Relaxed structures from a DFT study of these cases:
- a C vacancy with added 3 H near the interface of SiO2 on the polar faces of 4H-SiC
- a C vacancy near the interface of SiO2 on the polar faces of 4H-SiC

They can include metastable forms and reference structures, such as a clean host or a free molecule. Learned potentials proposed many of the starting structures, and made any amorphous part.

A periodic cell (C90H11O63Si120, charge +2, net moment 1 μB), relaxed in r2SCAN:
284
Lattice="11.0972 0 0 -0.4268 11.089 0 -0.8096 0.6209 25.9901" pbc="T T T"
C 4.073 4.638 0.484
C 4.938 1.638 0.621
C 3.183 7.629 0.603
C 10.861 0.11 0.736
C 7.972 1.039 0.707
C 1.894 2.383 0.73
C 7.045 3.891 0.747
C 0.98 5.303 0.7
C 6.171 6.867 0.672
C 8.29 9.026 0.679
C 2.327 10.561 0.729
C 10.022 3.05 0.758
C 9.193 6.068 0.79
C 0.194 8.29 0.78
C 5.314 9.818 0.757
Si 2.764 5.858 1.13
Si 3.635 2.901 1.195
Si 7.047 10.32 1.233
Si 1.467 0.661 1.341
Si 6.607 2.175 1.306
Si 0.612 3.579 1.345
Si 5.752 5.134 1.254
Si 7.865 7.324 1.321
Si 4.89 8.087 1.296
Si 1.907 8.821 1.307
Si 9.994 9.5 1.349
Si 4.043 11.044 1.323
Si 8.75 4.318 1.353
Si -0.216 6.587 1.404
Si 9.646 1.362 1.461
C 3.629 2.901 3.133
C 2.76 5.85 3.098
C 1.477 0.669 3.232
C 6.611 2.152 3.203
C 0.627 3.61 3.234
C 8.751 4.361 3.233
C 5.745 5.117 3.166
C 7.889 7.324 3.214
C 4.893 8.075 3.19
C 1.915 8.81 3.206
C 10.012 9.523 3.241
C 7.048 10.311 3.166
C 4.047 11.035 3.212
C 9.618 1.387 3.303
C -0.212 6.575 3.267
Si 6.186 0.428 3.817
Si 3.193 1.175 3.804
Si 8.321 2.636 3.843
Si 5.326 3.39 3.784
Si 2.345 4.132 3.767
Si 7.458 5.599 3.813
Si 4.462 6.347 3.777
Si 1.503 7.081 3.811
Si 6.604 8.575 3.807
Si 3.617 9.305 3.825
Si 0.223 1.897 3.888
Si 10.459 4.847 3.86
Si 9.593 7.808 3.863
Si 0.629 10.03 3.852
Si 8.738 10.753 3.871
C 6.185 0.42 5.721
C 3.192 1.165 5.719
C 8.331 2.641 5.727
C 5.332 3.386 5.697
C 2.346 4.136 5.691
C 7.471 5.604 5.719
C 4.468 6.35 5.702
C 1.494 7.089 5.723
C 6.602 8.569 5.724
C 3.617 9.298 5.731
C 0.218 1.901 5.778
C 10.46 4.855 5.754
C 9.596 7.813 5.76
C 0.633 10.035 5.764
C 8.736 10.759 5.766
Si 6.629 2.147 6.299
Si 3.615 2.889 6.27
Si 8.75 4.364 6.346
Si 5.766 5.121 6.277
Si 2.759 5.865 6.3
Si 7.879 7.336 6.347
Si 4.898 8.076 6.348
Si 4.049 11.017 6.328
Si 1.493 0.672 6.382
Si 9.596 1.399 6.363
Si 0.65 3.631 6.357
Si -0.21 6.584 6.354
Si 1.918 8.807 6.37
Si 10.021 9.537 6.385
Si 7.027 10.284 6.373
C 6.64 2.147 8.173
C 3.616 2.895 8.198
C 8.747 4.365 8.24
C 5.768 5.129 8.206
C 2.752 5.867 8.248
C -0.199 6.587 8.246
C 7.871 7.338 8.238
C 4.039 11.018 8.235
C 1.499 0.68 8.297
C 9.595 1.398 8.252
C 0.662 3.631 8.257
C 4.895 8.077 8.269
C 1.92 8.803 8.281
C 10.021 9.542 8.283
C 7.019 10.29 8.286
Si 4.054 4.644 8.504
Si 4.939 1.663 8.71
Si 10.05 3.11 8.849
Si 7.022 3.853 8.82
Si 9.173 6.12 8.829
Si 7.891 0.927 8.899
Si 1.923 2.408 8.921
Si 1.05 5.345 8.909
Si 6.175 6.854 8.89
Si 3.202 7.582 8.918
Si 0.204 8.308 8.901
Si 8.302 9.055 8.904
Si 5.311 9.809 8.911
Si 2.347 10.53 8.906
Si -0.653 11.271 8.909
H 3.933 3.999 10.105
H 5.134 1.754 10.187
C 10.053 3.096 10.721
C 6.998 3.856 10.687
C 9.166 6.123 10.686
C 7.893 0.926 10.829
C 1.056 5.337 10.831
C 6.153 6.822 10.8
C 3.195 7.536 10.84
C 0.188 8.295 10.8
C 8.279 9.049 10.807
C 5.283 9.844 10.845
C 2.318 10.514 10.816
C -0.667 11.27 10.81
C 1.905 2.404 10.863
Si 8.749 4.364 11.13
C 4.052 4.486 11.092
Si 1.452 0.658 11.447
Si -0.261 6.567 11.419
Si 7.883 7.301 11.411
Si 10.002 9.541 11.415
Si 9.599 1.427 11.477
Si 0.583 3.629 11.489
Si 5.815 5.076 11.463
Si 2.729 5.832 11.53
Si 4.89 8.052 11.503
Si 1.877 8.767 11.451
Si 7.02 10.296 11.468
H 4.207 1.481 11.617
Si 6.732 2.205 11.559
Si 3.924 10.847 11.647
Si 3.424 2.868 11.828
C 8.734 4.335 12.859
C 1.482 0.667 13.307
C 5.824 5.072 13.332
C -0.288 6.535 13.32
C 7.896 7.269 13.305
C 1.872 8.788 13.327
C 10.008 9.555 13.282
C 0.559 3.624 13.442
C 2.771 5.849 13.424
C 4.913 8.044 13.439
C 7.016 10.279 13.352
C 9.588 1.448 13.455
C 6.638 2.177 13.475
C 4.009 10.945 13.503
C 3.548 2.905 13.684
Si 10.195 4.801 13.888
Si 7.65 5.442 13.853
Si 9.588 7.816 13.881
Si 0.599 10.033 13.93
Si 6.182 0.413 14.031
Si 0.223 1.866 14.036
Si 8.38 2.886 13.953
Si 4.553 6.292 13.985
Si 1.403 7.073 13.953
Si 6.663 8.522 13.998
Si 8.728 10.773 13.966
Si 3.141 1.1 14.098
Si 5.367 3.415 14.073
Si 3.543 9.172 14.114
Si 2.197 4.212 14.166
C 8.751 4.434 15.195
H 1.236 7.157 15.397
O 9.527 7.947 15.507
O 6.039 0.417 15.633
O 4.776 6.165 15.605
O 6.981 8.561 15.623
O 0.616 10.193 15.572
O 8.725 10.514 15.591
O 2.937 0.93 15.704
O 0.436 1.659 15.686
O 5.556 3.651 15.685
O 1.881 4.521 15.745
O 3.295 8.898 15.705
Si 8.477 9.005 16.179
Si 1.478 0.509 16.304
H 8.743 4.484 16.28
Si 5.166 4.933 16.608
Si 6.219 0.738 17.203
H 10.425 1.867 17.169
Si 2.348 5.138 17.189
O 2.404 6.75 17.168
Si 3.062 8.234 17.193
O 7.454 1.769 17.322
O 3.832 4.552 17.428
O 6.23 5.327 17.741
O 8.736 8.954 17.741
O 4.886 1.457 17.786
O 4.538 8.159 17.82
O 6.072 10.39 17.905
O 1.159 11.496 17.895
O 10.013 1.56 17.985
O 2.088 9.126 18.116
Si 8.59 2.164 18.41
O 1.463 4.568 18.404
O 8.684 3.788 18.523
O 8.929 6.483 18.723
Si 5.561 9.056 18.685
Si 8.372 7.984 18.987
Si 1.45 10.322 19.01
O 6.761 8.06 19.093
Si 4.548 2.21 19.191
O 2.982 2.586 19.302
Si 5.871 5.045 19.344
O 5.475 3.485 19.449
Si 8.695 5.078 19.512
Si 1.871 3.672 19.714
O 0.03 9.988 19.675
O 8.136 1.45 19.787
H 4.816 5.925 19.837
O 4.802 9.544 20.005
O 7.233 5.226 20.197
O 2.469 10.677 20.232
O 4.955 1.152 20.331
O 0.526 2.955 20.256
O 9.018 8.585 20.323
O 9.82 4.863 20.64
Si 4.03 10.758 20.715
O 2.434 4.629 20.921
Si 10.064 9.693 20.855
Si 8.65 1.173 21.291
Si -0.527 3.598 21.326
O 9.241 11 21.329
O 9.484 2.492 21.743
O 1.053 6.707 21.749
O -0.238 9.043 22.104
O 7.335 0.925 22.217
Si 1.639 5.256 22.193
O 4.509 10.649 22.258
O 0.392 4.234 22.525
Si 0.195 7.644 22.755
Si 5.618 11.517 23.077
O 9.964 6.799 23.185
O 2.522 5.535 23.521
O 5.228 1.575 23.832
O 1.142 7.917 24.049
O 8.828 4.465 24.082
O 4.104 3.707 24.198
O 3.947 8.181 24.246
O 2.62 1.59 24.343
O 9.785 2.038 24.3
O 5.094 5.989 24.293
O 6.693 8.247 24.251
O 2.401 10.118 24.31
O 8.717 10.377 24.309
O 6.164 10.655 24.321
O 0.007 11.231 24.308
Si 9.592 5.879 24.448
Si 3.688 5.185 24.586
Si 4.072 2.213 24.724
Si 2.452 8.562 24.738
Si 5.335 7.516 24.787
Si 7.329 9.668 24.812
Si 1.507 11.319 24.87
Si 9.642 11.626 24.856
Si 8.807 3.123 25.016
O 7.46 2.135 25.302
O -0.092 5.658 25.266
O 8.56 6.775 25.335
H 1.002 3.015 25.624
H 6.268 4.503 25.642
H -0.639 8.864 25.674
H 4.473 10.448 25.655

A periodic cell (C90H11O63Si120, charge +1), relaxed in r2SCAN:
284
Lattice="11.0972 0 0 -0.4268 11.089 0 -0.8096 0.6209 25.9901" pbc="T T T"
C 4.066 4.633 0.493
C 4.933 1.633 0.629
C 3.177 7.623 0.611
C 10.855 0.105 0.743
C 7.966 1.036 0.714
C 1.889 2.379 0.739
C 0.976 5.299 0.71
C 6.165 6.861 0.682
C 8.283 9.021 0.685
C 2.321 10.556 0.737
C 10.017 3.047 0.765
C 7.037 3.887 0.756
C 9.189 6.064 0.798
C 0.188 8.284 0.786
C 5.308 9.812 0.765
Si 2.759 5.853 1.148
Si 3.628 2.897 1.211
Si 7.04 10.315 1.244
Si 6.6 2.171 1.32
Si 5.744 5.128 1.272
Si 7.859 7.317 1.334
Si 4.883 8.081 1.312
Si 1.9 8.814 1.321
Si 4.037 11.038 1.336
Si 1.463 0.657 1.354
Si 0.607 3.575 1.359
Si 8.742 4.315 1.365
Si -0.22 6.582 1.417
Si 9.989 9.494 1.357
Si 9.639 1.359 1.469
C 3.622 2.897 3.143
C 2.755 5.844 3.108
C 1.473 0.664 3.239
C 6.603 2.148 3.212
C 0.62 3.607 3.241
C 8.741 4.357 3.241
C 5.734 5.11 3.177
C 7.881 7.315 3.222
C 4.885 8.066 3.2
C 1.909 8.802 3.215
C 10.006 9.517 3.244
C 7.042 10.305 3.17
C 4.04 11.03 3.219
C 9.611 1.382 3.307
C -0.216 6.57 3.276
Si 6.18 0.422 3.826
Si 3.188 1.174 3.824
Si 5.316 3.385 3.81
Si 2.339 4.129 3.79
Si 7.442 5.59 3.836
Si 4.453 6.337 3.804
Si 1.501 7.071 3.834
Si 6.597 8.567 3.817
Si 3.612 9.299 3.837
Si 0.218 1.892 3.896
Si 8.313 2.631 3.854
Si 10.448 4.843 3.872
Si 9.586 7.801 3.872
Si 0.625 10.023 3.861
Si 8.733 10.747 3.876
C 6.182 0.411 5.722
C 3.19 1.169 5.731
C 8.322 2.633 5.732
C 5.319 3.378 5.715
C 2.336 4.135 5.701
C 7.444 5.591 5.737
C 4.459 6.337 5.72
C 1.497 7.074 5.742
C 6.596 8.561 5.726
C 3.613 9.292 5.737
C 0.212 1.896 5.779
C 10.444 4.851 5.759
C 9.588 7.805 5.762
C 0.628 10.028 5.765
C 8.732 10.752 5.765
Si 6.618 2.139 6.307
Si 3.6 2.905 6.323
Si 5.733 5.103 6.347
Si 4.045 11.012 6.335
Si 1.491 0.668 6.385
Si 9.592 1.393 6.364
Si 0.641 3.63 6.362
Si 8.732 4.359 6.356
Si 2.765 5.843 6.368
Si -0.213 6.579 6.361
Si 7.869 7.323 6.352
Si 4.891 8.061 6.356
Si 1.914 8.798 6.377
Si 10.016 9.529 6.385
Si 7.023 10.273 6.375
C 9.593 1.39 8.246
C 6.63 2.128 8.176
C 3.59 2.904 8.213
C 0.643 3.633 8.25
C 8.73 4.354 8.249
C -0.211 6.585 8.247
C 7.863 7.326 8.237
C 4.048 11.009 8.239
C 1.493 0.673 8.291
C 5.726 5.097 8.251
C 2.762 5.839 8.282
C 4.893 8.06 8.265
C 1.919 8.805 8.283
C 10.018 9.535 8.278
C 7.023 10.276 8.282
Si 4.905 1.68 8.689
Si 10.04 3.107 8.843
Si 6.992 3.837 8.825
Si 9.163 6.11 8.825
Si 7.894 0.914 8.888
Si 1.908 2.411 8.91
Si 4.026 4.591 8.909
Si 1.051 5.35 8.906
Si 6.166 6.82 8.888
Si 3.194 7.563 8.912
Si 0.206 8.305 8.897
Si 8.304 9.038 8.899
Si 5.317 9.784 8.907
Si 2.356 10.536 8.904
Si -0.65 11.263 8.901
H 4.964 1.858 10.129
C 10.026 3.094 10.712
C 6.94 3.773 10.703
C 9.152 6.102 10.681
C 7.95 0.888 10.818
C 1.833 2.435 10.834
C 4.019 4.561 10.846
C 1.039 5.349 10.826
C 6.162 6.794 10.795
C 3.197 7.56 10.83
C 0.206 8.304 10.795
C 8.306 9.024 10.802
C 5.326 9.768 10.83
C 2.386 10.567 10.813
C -0.637 11.261 10.802
Si 8.714 4.338 11.117
Si 1.482 0.687 11.426
Si 5.751 5.053 11.417
Si -0.264 6.567 11.407
Si 7.878 7.282 11.401
Si 1.91 8.801 11.436
Si 10.021 9.538 11.407
H 5.616 1.056 11.49
Si 9.637 1.413 11.461
H 4.082 1.669 11.547
Si 0.552 3.644 11.468
Si 2.743 5.843 11.478
Si 4.905 8.029 11.482
Si 7.049 10.254 11.453
Si 6.803 2.111 11.577
Si 4.049 10.877 11.618
Si 3.392 2.986 11.669
C 8.719 4.334 12.845
C 1.483 0.688 13.285
C 5.802 5.075 13.295
C -0.294 6.544 13.31
C 7.894 7.268 13.299
C 1.878 8.808 13.31
C 10.016 9.561 13.278
C 7.022 10.277 13.343
C 9.589 1.453 13.449
C 0.543 3.639 13.429
C 2.764 5.867 13.387
C 4.913 8.051 13.427
C 6.633 2.177 13.466
C 4.02 10.97 13.485
C 3.527 2.968 13.595
Si 7.625 5.441 13.824
Si 8.375 2.892 13.945
Si 10.183 4.809 13.869
Si 1.407 7.088 13.92
Si 9.587 7.821 13.87
Si 0.612 10.054 13.91
Si 6.183 0.411 14.029
Si 3.148 1.155 14.028
Si 0.225 1.883 14.019
Si 5.336 3.428 14.023
Si 4.539 6.297 13.954
Si 6.659 8.521 13.987
Si 8.733 10.776 13.954
Si 2.195 4.233 14.127
Si 3.546 9.195 14.089
C 8.727 4.433 15.177
H 1.25 7.174 15.367
O 9.528 7.951 15.499
O 6.063 0.407 15.634
O 2.95 1.005 15.649
O 5.528 3.638 15.644
O 4.77 6.162 15.579
O 6.98 8.566 15.616
O 0.652 10.219 15.554
O 8.729 10.519 15.583
O 0.434 1.673 15.675
O 1.881 4.543 15.717
O 3.307 8.922 15.69
Si 8.477 9.01 16.163
Si 1.512 0.543 16.267
H 8.717 4.481 16.263
Si 5.158 4.922 16.568
H 10.412 1.815 17.134
Si 6.223 0.744 17.198
Si 2.351 5.149 17.158
O 2.415 6.762 17.153
Si 3.069 8.248 17.168
O 7.448 1.784 17.329
O 3.832 4.554 17.409
O 6.233 5.307 17.699
O 8.735 8.96 17.728
O 4.881 1.457 17.773
O 4.542 8.175 17.809
O 6.08 10.404 17.917
O 1.196 11.513 17.862
O 10.013 1.55 17.973
O 2.092 9.131 18.102
Si 8.599 2.166 18.404
O 1.471 4.585 18.386
O 8.704 3.789 18.522
O 8.935 6.488 18.717
Si 5.565 9.063 18.68
Si 8.377 7.991 18.972
Si 1.461 10.339 18.981
O 6.765 8.065 19.088
Si 4.544 2.214 19.175
O 2.979 2.595 19.296
Si 5.868 5.046 19.302
O 5.471 3.489 19.434
Si 8.694 5.083 19.503
Si 1.871 3.69 19.696
O 0.04 10.018 19.66
O 8.147 1.459 19.787
H 4.814 5.933 19.785
O 4.808 9.545 20.006
O 0.52 2.979 20.236
O 7.223 5.231 20.166
O 2.478 10.688 20.211
O 4.96 1.159 20.316
O 9.032 8.596 20.303
O 9.804 4.872 20.648
Si 4.036 10.766 20.704
Si 10.077 9.703 20.839
O 2.434 4.638 20.911
Si 8.656 1.175 21.291
Si -0.528 3.607 21.319
O 9.247 11.002 21.325
O 9.495 2.492 21.743
O 1.051 6.706 21.75
O -0.23 9.04 22.087
O 7.338 0.93 22.215
Si 1.643 5.257 22.191
O 4.508 10.663 22.249
O 0.396 4.234 22.517
Si 0.194 7.645 22.755
Si 5.619 11.522 23.078
O 9.963 6.802 23.191
O 2.523 5.532 23.52
O 5.226 1.577 23.836
O 1.14 7.919 24.047
O 8.833 4.463 24.085
O 4.094 3.703 24.205
O 2.619 1.582 24.349
O 9.778 2.033 24.305
O 5.087 5.985 24.3
O 3.941 8.177 24.253
O 6.684 8.244 24.259
O 2.396 10.114 24.317
O 8.712 10.374 24.315
O 6.162 10.652 24.314
O 0.003 11.229 24.313
Si 9.592 5.879 24.456
Si 3.681 5.18 24.598
Si 4.068 2.209 24.736
Si 2.447 8.559 24.75
Si 5.328 7.511 24.801
Si 7.323 9.665 24.821
Si 1.502 11.314 24.882
Si 9.637 11.622 24.867
Si 8.804 3.121 25.026
O 7.455 2.135 25.307
O -0.092 5.662 25.272
O 8.554 6.77 25.341
H 0.997 3.012 25.633
H 6.259 4.499 25.651
H -0.642 8.857 25.681
H 4.465 10.44 25.662

A periodic cell (C90H11O63Si120, charge +1, net moment 2 μB), relaxed in r2SCAN:
284
Lattice="11.0972 0 0 -0.4268 11.089 0 -0.8096 0.6209 25.9901" pbc="T T T"
C 4.071 4.646 0.49
C 4.938 1.645 0.63
C 3.181 7.636 0.61
C 10.861 0.118 0.744
C 7.971 1.048 0.716
C 1.895 2.391 0.739
C 0.98 5.31 0.708
C 6.169 6.874 0.679
C 8.288 9.034 0.685
C 2.327 10.569 0.737
C 10.022 3.059 0.765
C 7.043 3.899 0.754
C 9.193 6.076 0.795
C 0.193 8.298 0.784
C 5.312 9.826 0.765
Si 2.763 5.864 1.145
Si 3.634 2.909 1.211
Si 7.044 10.329 1.245
Si 6.606 2.184 1.32
Si 5.75 5.141 1.268
Si 7.864 7.331 1.33
Si 4.888 8.095 1.309
Si 1.905 8.829 1.319
Si 4.042 11.053 1.338
Si 1.469 0.67 1.355
Si 0.613 3.587 1.359
Si 8.749 4.327 1.363
Si -0.216 6.595 1.413
Si 9.994 9.508 1.357
Si 9.645 1.371 1.471
C 3.629 2.91 3.142
C 2.76 5.856 3.106
C 1.48 0.679 3.241
C 6.608 2.162 3.212
C 0.628 3.618 3.242
C 8.75 4.369 3.238
C 5.742 5.125 3.173
C 7.887 7.331 3.217
C 4.89 8.083 3.197
C 1.914 8.817 3.212
C 10.012 9.532 3.244
C 7.047 10.32 3.171
C 4.045 11.046 3.221
C 9.617 1.395 3.308
C -0.211 6.583 3.271
Si 6.184 0.437 3.83
Si 3.195 1.19 3.829
Si 5.322 3.4 3.808
Si 2.348 4.139 3.791
Si 7.454 5.606 3.827
Si 4.46 6.354 3.796
Si 1.505 7.086 3.826
Si 6.603 8.582 3.815
Si 3.616 9.315 3.837
Si 0.223 1.905 3.899
Si 8.319 2.645 3.854
Si 10.458 4.855 3.869
Si 9.593 7.815 3.869
Si 0.63 10.038 3.861
Si 8.737 10.761 3.878
C 6.184 0.428 5.727
C 3.196 1.187 5.741
C 8.328 2.648 5.732
C 5.328 3.397 5.713
C 2.349 4.144 5.708
C 7.462 5.61 5.723
C 4.465 6.357 5.708
C 1.499 7.092 5.727
C 6.601 8.577 5.724
C 3.616 9.31 5.737
C 0.217 1.908 5.783
C 10.459 4.862 5.757
C 9.597 7.821 5.758
C 0.634 10.044 5.765
C 8.735 10.766 5.767
Si 6.623 2.158 6.311
Si 3.62 2.917 6.338
Si 8.745 4.374 6.35
Si 5.751 5.129 6.322
Si 2.767 5.865 6.346
Si 7.879 7.341 6.346
Si 4.047 11.029 6.346
Si 1.496 0.681 6.391
Si 9.595 1.407 6.367
Si 0.653 3.639 6.365
Si -0.206 6.591 6.356
Si 4.895 8.079 6.353
Si 1.917 8.811 6.374
Si 10.022 9.544 6.386
Si 7.025 10.29 6.378
C 6.635 2.155 8.177
C 8.747 4.371 8.238
C 5.755 5.138 8.209
C 2.756 5.87 8.248
C -0.203 6.593 8.242
C 7.878 7.349 8.23
C 1.498 0.686 8.3
C 9.592 1.403 8.251
C 3.623 2.927 8.255
C 0.661 3.635 8.259
C 4.893 8.082 8.263
C 1.916 8.813 8.277
C 10.022 9.549 8.279
C 7.019 10.294 8.284
C 4.041 11.026 8.252
Si 4.931 1.68 8.735
Si 10.049 3.117 8.845
Si 7.008 3.873 8.81
Si 4.053 4.67 8.826
Si 9.172 6.125 8.822
Si 7.886 0.934 8.896
Si 1.933 2.415 8.921
Si 1.059 5.356 8.9
Si 6.182 6.856 8.874
Si 3.193 7.58 8.908
Si 0.204 8.311 8.898
Si 8.306 9.062 8.899
Si 5.311 9.804 8.915
Si 2.345 10.533 8.915
Si -0.653 11.277 8.905
H 5.191 1.735 10.219
C 10.041 3.097 10.714
C 6.975 3.854 10.678
C 4.105 4.758 10.731
C 9.16 6.119 10.679
C 7.881 0.928 10.821
H 4.37 3.634 10.827
C 1.049 5.335 10.823
C 6.191 6.866 10.783
C 3.191 7.552 10.831
C 0.183 8.288 10.796
C 8.294 9.06 10.801
C 5.297 9.798 10.839
C 2.312 10.496 10.82
C -0.673 11.27 10.807
C 1.869 2.399 10.856
Si 8.729 4.356 11.113
Si 1.448 0.637 11.438
Si 5.829 5.15 11.399
Si -0.265 6.558 11.407
Si 7.897 7.318 11.397
Si 1.876 8.769 11.44
Si 10.007 9.54 11.409
Si 9.586 1.427 11.464
Si 6.674 2.184 11.527
Si 0.571 3.63 11.479
Si 2.738 5.836 11.479
Si 4.897 8.053 11.483
Si 7.015 10.291 11.454
H 4.281 1.355 11.567
Si 3.96 10.841 11.633
Si 3.419 2.679 11.791
C 8.722 4.326 12.842
C 1.475 0.656 13.302
C 5.802 5.067 13.278
C -0.297 6.524 13.312
C 7.893 7.264 13.296
C 1.865 8.773 13.321
C 10.005 9.548 13.279
C 7.011 10.27 13.343
C 9.577 1.442 13.445
C 6.619 2.161 13.449
C 0.544 3.615 13.433
C 2.771 5.829 13.382
C 4.909 8.033 13.427
C 4 10.909 13.521
C 3.534 2.902 13.634
Si 7.631 5.434 13.822
Si 8.358 2.875 13.928
Si 10.178 4.792 13.874
Si 4.542 6.28 13.949
Si 1.404 7.053 13.925
Si 9.585 7.807 13.872
Si 0.599 10.018 13.923
Si 6.167 0.399 14.017
Si 0.212 1.858 14.023
Si 5.352 3.407 14.011
Si 6.655 8.514 13.985
Si 8.72 10.766 13.953
Si 3.142 1.078 14.081
Si 2.192 4.2 14.125
Si 3.538 9.158 14.106
C 8.723 4.423 15.175
H 1.259 7.113 15.373
O 9.526 7.941 15.501
O 6.057 0.414 15.626
O 5.53 3.637 15.632
O 4.763 6.149 15.576
O 6.977 8.555 15.615
O 0.628 10.188 15.569
O 8.722 10.509 15.583
O 2.929 0.961 15.693
O 0.418 1.647 15.68
O 1.898 4.509 15.716
O 3.289 8.874 15.703
Si 8.473 9 16.163
Si 1.477 0.511 16.289
H 8.709 4.473 16.261
Si 5.159 4.912 16.566
H 10.399 1.815 17.133
Si 6.215 0.735 17.192
Si 2.353 5.118 17.162
O 2.404 6.731 17.171
Si 3.057 8.217 17.185
O 7.442 1.772 17.333
O 3.837 4.535 17.412
O 6.233 5.297 17.698
O 8.733 8.953 17.729
O 4.876 1.452 17.772
O 4.53 8.151 17.825
O 6.061 10.389 17.906
O 1.167 11.488 17.882
O 10.007 1.547 17.975
O 2.081 9.107 18.114
Si 8.591 2.16 18.405
O 1.466 4.548 18.381
O 8.697 3.784 18.52
O 8.935 6.483 18.718
Si 5.558 9.05 18.68
Si 8.373 7.985 18.974
Si 1.453 10.315 18.996
O 6.761 8.055 19.082
Si 4.545 2.203 19.177
O 2.98 2.578 19.307
Si 5.867 5.036 19.301
O 5.472 3.478 19.437
Si 8.693 5.076 19.502
Si 1.868 3.671 19.701
O 0.034 9.994 19.674
O 8.143 1.455 19.79
H 4.812 5.922 19.783
O 4.811 9.534 20.011
O 0.519 2.962 20.247
O 7.222 5.225 20.166
O 2.477 10.671 20.218
O 4.962 1.145 20.314
O 9.019 8.588 20.31
O 9.806 4.863 20.644
Si 4.036 10.754 20.708
Si 10.065 9.693 20.849
O 2.428 4.633 20.906
Si 8.652 1.173 21.293
Si -0.53 3.601 21.323
O 9.24 10.997 21.328
O 9.49 2.489 21.747
O 1.054 6.708 21.749
O -0.24 9.039 22.099
O 7.334 0.93 22.216
Si 1.641 5.256 22.188
O 4.508 10.658 22.253
O 0.394 4.235 22.518
Si 0.197 7.644 22.757
Si 5.615 11.523 23.079
O 9.967 6.801 23.189
O 2.526 5.53 23.515
O 5.223 1.58 23.833
O 1.147 7.921 24.046
O 8.831 4.47 24.085
O 4.109 3.713 24.206
O 9.783 2.045 24.307
O 5.09 5.999 24.296
O 3.946 8.191 24.252
O 6.69 8.255 24.258
O 2.396 10.125 24.315
O 8.714 10.388 24.315
O 6.162 10.661 24.319
O 0.006 11.241 24.314
O 2.621 1.597 24.35
Si 9.594 5.884 24.457
Si 3.686 5.19 24.594
Si 4.073 2.219 24.736
Si 2.451 8.57 24.749
Si 5.332 7.524 24.798
Si 7.327 9.677 24.822
Si 1.506 11.327 24.882
Si 9.642 11.634 24.868
Si 8.807 3.131 25.027
O 7.458 2.146 25.308
O -0.09 5.668 25.271
O 8.558 6.78 25.338
H 1.002 3.023 25.634
H 6.266 4.51 25.649
H -0.638 8.873 25.679
H 4.469 10.457 25.663
